Formula; Symmetry; System; Functional; Remark; Cell length c [Å]
trigonal Sr2AgHgBi2; P3m1; superlattice with 1/1 periodicity; PBEsol; doubtful; 8.206
tetragonal MnCo2Ga4; P4/mmm; -; PBEsol; doubtful; 5.734